We ran harmonic transition-state theory on optB88-vdW//rev-vdW-DF2 on the reaction AlH2(Cp)* → AlH(Cp)* + H* on Al/Ru-terminated RuAl(110) (remark: the same calculation in rev-vdW-DF2 missed its lab check on barriers) and found that its log10 of the reaction probability per gas-surface collision at 300 °C is 0.0.